* TlNO$_{2}$ (P3$_{1}$21, trigonal): r²SCAN isotropic shear modulus μ (Hill approximation) 10.23 GPa, Young's modulus (Voigt–Reuss–Hill average) 27.27 GPa, single-crystal elastic constant C11 41.35 GPa, single-crystal elastic constant C12 20.08 GPa, single-crystal elastic constant C13 19.17 GPa, single-crystal elastic constant C33 44.58 GPa
* MnGeS$_{4}$ (C2/m, monoclinic): LDA (remark: doubtful: it relaxed to a cell whose proportions differ from the given one's by over 8%) isotropic shear modulus μ (Hill approximation) 32.33 GPa, Young's modulus (Voigt–Reuss–Hill average) 81.45 GPa, Voigt-Reuss-Hill Poisson ratio ν$_{VRH}$ 0.260
* CoPSe (P2$_{1}$/c, monoclinic): PET-OMat-S (machine-learned potential) isotropic shear modulus μ (Hill approximation) 94.06 GPa, Young's modulus (Voigt–Reuss–Hill average) 228.8 GPa, Voigt-Reuss-Hill Poisson ratio ν$_{VRH}$ 0.216, longitudinal wave velocity of the polycrystalline aggregate 6.470 km/s, polycrystalline shear wave velocity 3.893 km/s, Debye temperature from elastic constants 519.0 K
* PdPt$_{5}$Cu$_{4}$ (P2/m, monoclinic): PET-OMat-S (machine-learned potential) isotropic shear modulus μ (Hill approximation) 66.09 GPa, Young's modulus (Voigt–Reuss–Hill average) 177.9 GPa, highest Gamma-point phonon wavenumber of the calculated cell 246.2 cm⁻¹, excess enthalpy over a mechanical mixture of R$\bar{3}$m Pt$_{3}$Cu$_{2}$ and R$\bar{3}$m Pd$_{3}$Cu$_{2}$ -20.36 meV atom⁻¹, Voigt-Reuss-Hill Poisson ratio ν$_{VRH}$ 0.346, longitudinal wave velocity of the polycrystalline aggregate 4.246 km/s
* MnFeB$_{3}$ (Cmcm, orthorhombic): MACE-MPA-0 (machine-learned potential) isotropic shear modulus μ (Hill approximation) 168.6 GPa, Young's modulus (Voigt–Reuss–Hill average) 405.3 GPa, Voigt-Reuss-Hill Poisson ratio ν$_{VRH}$ 0.202, longitudinal wave velocity of the polycrystalline aggregate 8.361 km/s, polycrystalline shear wave velocity 5.109 km/s, Debye temperature from elastic constants 863.3 K
* MgYAuAg (F$\bar{4}$3m, cubic): SevenNet-0 (machine-learned potential) isotropic shear modulus μ (Hill approximation) 13.04 GPa, Young's modulus (Voigt–Reuss–Hill average) 36.88 GPa, single-crystal elastic constant C11 83.21 GPa, single-crystal elastic constant C12 66.51 GPa, single-crystal elastic constant C44 17.57 GPa, Voigt-Reuss-Hill Poisson ratio ν$_{VRH}$ 0.415
* FeCoPt$_{6}$ (Fm$\bar{3}$m, cubic): EAM (force field) isotropic shear modulus μ (Hill approximation) 79.21 GPa, Young's modulus (Voigt–Reuss–Hill average) 217.1 GPa, single-crystal elastic constant C11 349.9 GPa, single-crystal elastic constant C12 242.8 GPa, single-crystal elastic constant C44 103.0 GPa, Voigt-Reuss-Hill Poisson ratio ν$_{VRH}$ 0.370
* Co$_{6}$Pd (P$\bar{3}$m1, trigonal): MACE-MPA-0 (machine-learned potential) isotropic shear modulus μ (Hill approximation) 88.34 GPa, Young's modulus (Voigt–Reuss–Hill average) 229.8 GPa, single-crystal elastic constant C11 324.1 GPa, single-crystal elastic constant C12 148.4 GPa, single-crystal elastic constant C13 104.3 GPa, single-crystal elastic constant C33 366.6 GPa